Calculated properties

1. amorphous SiO2 bearing 4.1 fluorine atoms per square nanometer, HfCl4 adsorbed, lateral cell area 1.45 nm², under 10 Pa of gas: transition-state theory on rev-vdW-DF2//r²SCAN+rVV10 (remark: not checked against measurements; one patch of a glass that a learned potential made; the slab has a lower form) log10 θ_eq of the intact molecule at 250 °C, neglecting reactions -9.1